V4SiTe8 (space group #216) by r2SCAN+rVV10 → atomic volume 26.0 A^3/atom